Calculations on the gas-phase dissociative ionization e⁻ + IrBr2 → IrBr + Br⁺ + 2 e⁻ with CCSD(T)//ωB97X-D3(BJ) (remark: not checked against measurements; includes a large, rough spin-orbit shift) yield a 0 K thermochemical limit for the reaction of 15.09 eV.

Calculations on the reaction OH* + AcOH → OAc* + H2O (AcOH = acetic acid) on amorphous HfO2 with 6.7 OH per 100 Å² of surface (1.19 nm² cell, gas at 10 Pa) with transition-state theory on HSE06-D3(BJ)//r²SCAN+rVV10 (remark: r2SCAN+rVV10 missed its lab check on sticking probabilities; one patch of a glass that a learned potential made; with estimated vibrations) yield a base-10 logarithm of the per-site net rate in s⁻¹ at 150 °C, assuming no competing reactions of 4.5, a base-10 logarithm of the per-site net rate in s⁻¹ at 250 °C, assuming no competing reactions of 4.5, a base-10 logarithm of the per-site net rate in s⁻¹ at 350 °C, assuming no competing reactions of 4.4 and a base-10 logarithm of the per-site net rate in s⁻¹ at 450 °C, assuming no competing reactions of 4.4.

Calculations on the reaction O2* → 2 O* on Ru/Si-terminated CsCl-type RuSi(110) precovered with 13.4 O per nm² (0.97 nm² cell) with rev-vdW-DF2 (remark: this method missed its lab check on clean surfaces' barriers; the surface itself rearranges; the layer rearranges into a higher form than its reference, and a lower one may exist; an adsorbed state may be short-lived; it may split as it lands; the layer has a lower arrangement that the search missed; may include a further rebuilding of the surface; the path may rise further; only an estimate, as no saddle converged) yield a barrier height from the adsorbed reactant to the transition state of 0.15 eV.

Calculations on the aqueous cleavage of the Ge-F bond of [GeF5-F]²⁻ by water (helped by HF) (3 further explicit waters, etchant at 1 mol/L, dissociative path) with PBE0-D3(BJ)/SMD//B3LYP-D4 (remark: this method missed its lab check; continuum solvation is poor at so high a charge) yield a relative Gibbs energy of the pre-reactive complex (25 °C, separated reactants as zero) of 8.2 kJ/mol, a Gibbs energy of the first transition state relative to the separated reactants (Ge-F breaks and H transfer, 25 °C) of 79.0 kJ/mol, a ΔG(intermediate) vs. separated reactants (bond broken, site left vacant, 25 °C) of 68.7 kJ/mol and a Gibbs free energy change from the separated reactants to the product complex at 25 °C of 23.1 kJ/mol.

With r²SCAN+rVV10 with HSE06 band edges, we obtain for interstitial N in α-GeTe [R3m] (with the pure elements as reservoirs) (remark: a lower state may be missing; not checked against measurements) a formation energy ΔEf with the Fermi level at the center of the bandgap of 1.61 eV and a favoured charge state with the Fermi energy at the middle of the band gap of -1 e.

Calculations on an H atom (neighbours Ga at 1.67 Å (which has 4 O), Ga at 1.94 Å (4 O); nearest O at 2.43 and 2.52 Å) at an O vacancy holding two H (charge +1; as one H on metal and a hydroxyl; the missing O was bonded to 3 Ga; nearest metals Ga at 1.8 Å, Ga at 1.9 Å, Ga at 2.3 Å, Zn at 2.8 Å and Ga at 3.0 Å) in non-crystalline Ga-Zn oxide of metal composition Ga:Zn = 5:1 with r2SCAN (remark: not checked against measurements; a learned potential made the glass; this form is never the stable one in HSE06) yield an isotropic hyperfine coupling a_iso(¹H) of 21.6 MHz, a smallest-magnitude eigenvalue of the ¹H hyperfine matrix of 18.6 MHz, a ¹H hyperfine coupling tensor principal component (intermediate in magnitude) of 19.4 MHz and a ¹H hyperfine interaction along the principal axis of strongest coupling of 26.6 MHz.

Calculations on a pair of neutral Ar and Ge atoms in vacuum (lowest electronic state found, head-on collision, by centre-of-mass energy) with scalar-relativistic ωB97M-V (remark: not checked against measurements) yield an internuclear separation at closest approach for E = 1000 eV of 0.519 Å and an internuclear separation at closest approach for E = 3000 eV of 0.345 Å.

With rev-vdW-DF2, we obtain for the cyclo[C(CH2CH3)(O)CHCCHCH] surface species on iridium (211) (remark: this method missed its lab check) a formation energy referenced to gas-phase CH4, H2O and H2 of 5.97 eV.

With r²SCAN+rVV10, we obtain for the reaction As-Se + H2O → As-OH + H-Se of one molecule with one As-Se bond in a-As2Se3 (at one 2.4 Å bond picked as typical, with the attacked As bonded to 3 Se, and the leaving Se to 1 Se and 1 As at an angle of 97° to the bond, at the transition state) (remark: a learned potential made the glass) a partial charge of the attacked arsenic from Bader analysis of 0.82 e, an atoms-in-molecules (AIM) net charge of the leaving selenium of -0.32 e, a QTAIM charge of the molecule's O atom of -1.15 e and a Bader charge of the transferred hydrogen of 0.41 e.

Calculations on the reaction O-H* + Mo(NtBu)2(NMe2)2 → O-Mo(NtBu)2(NMe2)* + HNMe2 (Mo(NtBu)2(NMe2)2 = bis(tert-butylimido)bis(dimethylamido)molybdenum) at a full inhibitor layer of bis(dimethylamino)dimethylsilane (bound by SiMe2(NMe2)2 + H* → SiC4H12N* + C2H7N; 1.8 per nm²) on amorphous Al2O3 with 7.2 OH per 100 Å² of surface (1.11 nm² cell, gas at 10 Pa) with transition-state theory on ωB97M-V//r²SCAN+rVV10 (remark: not checked against measurements; an unconfirmed saddle; crowded by its periodic images; one patch of a glass that a learned potential made; the separated products may be too high; the slab has a lower form; with estimated vibrations) yield a base-10 logarithm of the per-site net rate in s⁻¹ at 150 °C, assuming no competing reactions of -10.3, a base-10 logarithm of the per-site net rate in s⁻¹ at 250 °C, assuming no competing reactions of -9.6 and a base-10 logarithm of the per-site net rate in s⁻¹ at 350 °C, assuming no competing reactions of -9.1.

Calculations on gallium-doped ZrO2 in the polar Pca2_1 phase, Ga on 12.5% of cation sites with compensating V_O on 3.12% of O sites ((111) film at +2% biaxial strain, one quasi-random Zr28Ga4O62 cell) with r²SCAN+rVV10 (remark: the polar phase is strongly distorted) yield a crystal density of 5.783 g/cm3 and an effective polar phonon wavenumber of 262 cm^-1.

Calculations on C2H4 on clean Si(100)-p(2×2) with buckled dimers (coverage 0.85 per nm², intact) with ωB97M-V//r²SCAN+rVV10 (remark: the same calculation in r2SCAN+rVV10 missed its lab check) yield an E_ads (negative for stable adsorption) of -2.39 eV.

With ωB97M-V//PBE0-D3(BJ), we obtain for the gas-phase reaction Co(acac)3 + NH3 → Co(NH2)(acac)2 + Hacac (acac: acetylacetonato) (remark: not checked against measurements; the saddle lies below the separated products; the products need a change of spin; a lower saddle may have been missed; the barrier from the reactants' complex may be much higher) a ΔH^‡ at 298 K for one step, referenced to isolated reactants of 112.5 kJ/mol, a GTS − ΣG(separated reactants) at 298 K and 1 bar, one step of 154 kJ/mol, a GTS − ΣG(separated reactants) at 500 K and 1 bar, one step of 182 kJ/mol and a GTS − ΣG(separated reactants) at 700 K and 1 bar, one step of 210 kJ/mol.

With HSE06, we obtain for Zn_Si in sinoite (disilicon dinitride oxide) (in its lowest form at each charge) (remark: not checked against measurements) an acceptor ionization energy (0/-) of 1.20 eV, a ∂(ε(0/-1) − E_VBM)/∂P of 15 meV/GPa and a pressure coefficient of EC − ε(0/-1) of 42 meV/GPa.

With ωB97X-D3(BJ), we obtain for gaseous MnH(CO)5⁺ (doublet, cation of: pentacarbonylhydridomanganese) a lowest Hirshfeld spin population among the carbonyl ligands of -0.02 and a Hirshfeld spin pop. per CO ligand (max) of 0.05.

With rev-vdW-DF2, we obtain for the reaction SiH2F2* → SiHF2* + H* on Mo/Si-terminated tetragonal MoSi2(110) (remark: this method missed its lab check; it probably has a faster way to split) a barrier height from the adsorbed reactant to the transition state of 0.05 eV and an energy of the activated complex relative to the reactant in the gas phase of -1.21 eV.

With HSE06 ΔSCF, we obtain for a Ga atom (bonded to 5 O at 1.82 to 2.17 Å; 5.7 Å into the amorphous InGaZnO4 from the interface) in a stack of SiO2 on InGaZnO4 (both amorphous, model 2) (remark: atoms' shifts narrowly missed their lab check; one small model of the interface) a Ga 2p binding energy shift relative to the average inside the amorphous InGaZnO4 of -0.18 eV.

Calculations on CoCl(OH2)⁺ formation from gas-phase CoCl2(OH2) (e⁻ + CoCl2(OH2) → CoCl(OH2)⁺ + Cl + 2e⁻) with r²SCAN-D4//ωB97X-D3(BJ) (remark: not checked against measurements) yield a 0 K thermochemical limit for the reaction of 11.38 eV.

Calculations on *SiH(CH3)2 → *Si(CH3)2 + *H over Mo(110) with harmonic transition-state theory on r²SCAN+rVV10//rev-vdW-DF2 (remark: the same calculation in rev-vdW-DF2 missed its lab check on barriers) yield a decadic logarithm of the forward rate coefficient in s⁻¹ at 200 °C of 12.5, a decadic logarithm of the forward rate coefficient in s⁻¹ at 300 °C of 12.7, a decadic logarithm of the forward rate coefficient in s⁻¹ at 400 °C of 12.9 and a log10 of the reverse rate constant in s⁻¹ at 300 °C, per site at unit coverages of 10.6.

Calculations on N_O in free-standing monolayer SnO with r²SCAN+rVV10 (remark: not checked against measurements) yield a formation energy when neutral (from N2 gas and O2 gas) of 4.18 eV.

With r2SCAN, we obtain for Ni on Al's site paired with one Al vacancy in orthorhombic Ni5Al3 [Cmmm] (with the a axis shorter than b) (remark: not checked against measurements; a lower form of the defect may exist) an E_bind (positive means attraction) for Al vacancy and Ni on Al's site of -0.06 eV.

With HSE06 ΔSCF on r²SCAN geometries, we obtain for V_Al-V_N in 2H-aluminum nitride (charge 0, atom: Al with 3 N at 1.80 to 1.82 Å, 2.3 Å from the defect) (remark: such values missed their lab check, which had only other elements) an Al 2p XPS chemical shift relative to the defect-free host of 1.17 eV.

With PBE0-D3(BJ)//ωB97X-D3(BJ), we obtain for the gas-phase dissociative ionization e⁻ + BMe3(NMe3) → BMe3 + NMe3⁺ + 2 e⁻ (remark: not checked against measurements) a 0 K thermochemical limit for the reaction of 8.18 eV.

With r²SCAN+rVV10, we obtain for Y-doped ferroelectric HfO2 (Pca21, 12.5% cation substitution, 3.12% of O sites vacant for charge compensation) with dopants filling adjacent (001) cation planes one after another (stress-free, Hf28Y4O62 cell) (remark: a more distorted form of the stress-free polar phase is lower) a cell volume normalized per cation site of 33.78 Å3 and an avg. polar displacement of anions vs. ideal fluorite lattice sites of 0.246 Å.

Calculations on dysprosium-doped HfO2 in the polar Pca2_1 phase, Dy on 18.8% of cation sites with compensating V_O on 4.69% of O sites (stress-free, one quasi-random Hf26Dy6O61 cell) with r²SCAN+rVV10 (remark: the polar phase is strongly distorted) yield a crystal density of 10.043 g/cm3 and an effective polar phonon wavenumber of 268 cm^-1.

With r2SCAN, we obtain for Ga on Zn's site next to Mg on Zn's site in InGaZnO4 [P2/m] (Ga and Zn ordered in rows, charge +1, atom: O with 3 Ga at 1.86 to 2.37 Å and 1 Mg at 1.99 Å, 1.9 Å from the defect) a ground-state q_Bader(O) of -1.38 e and a shift in the QTAIM atomic charge of O from its value in the defect-free crystal of -0.08 e.

Calculations on the second transition state for cleavage of the Si-N bond in the silicon nitride cluster model Si(NHSiH3)2(NH2)-NH2 by aqueous HF2⁻ (3 further explicit waters, etchant at 1 mol/L, associative path; at this point: Si-N breaks) with ωB97M-V/SMD//B3LYP-D4 yield a Wiberg bond index of the Si–N bond to the leaving group of 0.12, an IAO-derived charge of the silicon center of 1.81 e and an intrinsic atomic orbital (IAO) charge of the departing nitrogen of -0.84 e.

Calculations on the gas-phase dissociative electron attachment e⁻ + BCl(NMe3) → BCl⁻ + NMe3 with CCSD(T)//ωB97X-D3(BJ) (remark: not checked against measurements) yield a 0 K thermochemical limit for the reaction of 0.67 eV.

With r²SCAN-D4//ωB97X-D3(BJ), we obtain for the gas-phase dissociation SiH(OEt)3 → Si(OEt)3 + H (remark: not checked against measurements) a bond dissociation energy D_0 of 3.90 eV.

With unimolecular rate theory on ωB97M-V//PBE0-D3(BJ), we obtain for gaseous Al(C2H5)2Cl (10 Pa in 100 Pa of N2) (remark: this method missed its lab check on main-group rates) a log10(k_tot/s⁻¹) for one-step unimolecular decomposition at 100 °C of -7.2, a log10(k_tot/s⁻¹) for one-step unimolecular decomposition at 200 °C of -3.0, a log10(k_tot/s⁻¹) for one-step unimolecular decomposition at 300 °C of -0.1, a log10(k_tot/s⁻¹) for one-step unimolecular decomposition at 400 °C of 1.8 and a temperature at which the total single-step unimolecular decomposition rate constant reaches 0.01 s⁻¹ of 230 °C.

With PBEsol, we obtain for the band of the symmetric N-H stretch of weakly hydrogen-bonded NH2 bonded to Si (the higher in wavenumber of 2 such; 4 modes per cell) on α-cristobalite SiO2(101) with 4.9 NH2 per nm² (1.6 nm² cell) (remark: not checked against measurements; one of several forms of this termination) an absolute IR intensity A per cell (E-field perpendicular to the surface) of 0.8 km/mol.

With r²SCAN+rVV10, we obtain for the reaction Si(nPr)Cl3 → SiC3H7* + Cl* + Cl* + Cl* (Si(nPr)Cl3 = trichloro(propyl)silane) on clean W(110) surface (1.13 nm² cell) (remark: not checked against measurements) a ΔE_rxn (separated reactants → adsorbed products, surface annealed) of -5.73 eV.